First-principles data

Compound	Symmetry	Method	Remark	Result
MgMn5Ti(PO4)6	No. 1	r2SCAN+U	-	electrons per atom (filled shells, O 2p) 5.1; band centre from the valence band top (filled shells, O 2p) -4.30 eV
C8H16MnN8O6	No. 14	HSE	-	computed band gap 4.04 eV
Y2InSi	No. 11	r²SCAN	-	electrons per atom (filled shells, Si 3p) 3.1; band centre from the Fermi level (filled shells, Si 3p) -2.38 eV
Zr2IrGa3	No. 194	r²SCAN	-	sizes of spin moments (with spin-orbit coupling, Zr) 0.40 μB; sizes of spin moments (with spin-orbit coupling, Ir) 0.22 μB; net spin moment (with spin-orbit coupling) 1.44 μB per formula unit
CaLa2FeO6	No. 12	r2SCAN+U	-	electrons per atom (filled shells, O 2p) 4.9; band centre from the valence band top (filled shells, O 2p) -2.23 eV
La5P4S	No. 139	r2SCAN+rVV10	-	bulk modulus 80 GPa
LuRuGe	No. 62	r²SCAN	-	states at the Fermi level per eV per atom of its element (Lu 5d) 0.71; states at the Fermi level per eV per atom of its element (Lu 4f) 0.006; states at the Fermi level per eV per atom of its element (Ru 4d) 0.96; states at the Fermi level per eV per atom of its element (Ge 4s) 0.027; states at the Fermi level per eV per atom of its element (Ge 4p) 0.48
TlCaVS4	P21/m	r2SCAN+rVV10	-	computed band gap 1.57 eV
ScNiGe2	Immm	r²SCAN	metallic, and in good metals electrons carry most of the heat	bulk over shear modulus 2.20; longitudinal sound speed 5.46 km/s; transverse sound speed 2.91 km/s; mean sound speed 3.25 km/s; Debye temperature 383 K; minimum lattice thermal conductivity 0.98 W/(m K)
Mg3CoAl3Ge2	No. 189	r²SCAN	-	reflectance (450 nm) 64 %; reflectance (550 nm) 63 %; reflectance (633 nm) 58 %; reflectance (650 nm) 58 %
Cs3KCr2O8	P-3m1	r²SCAN	-	mean electron effective mass 5.80 m_e
NaPd5As2	No. 71	r²SCAN	-	permittivity at 633 nm (ε1) -3.5; permittivity at 633 nm (ε2) 15
Rh2Si	No. 225	r²SCAN	-	states at the Fermi level 0.58 per eV per atom
NbNi2Zn3	No. 123	r²SCAN	-	computed band gap 0.00 eV
TlAg2HgF8	F222	HSE	-	computed band gap 1.56 eV
RuZn2Si	No. 194	r²SCAN	-	unscreened plasma energy of free electrons 5.38 eV; least unscreened plasma energy over polarisations 3.45 eV; lowest plasmon 17.81 eV; sunlight absorbed by an opaque piece 50 %; daylight through a 10 nm film 28 %; width of hyperbolic range 0.00 eV